Computed values

Formula & System & Theory & Magnetic moment [Bohr magnetons per atom] \\
\hline
CrTaSe$_4$ & nanosheet, +0.8% uniaxial strain along the shortest lattice vector & PBEsol & 0.42 \\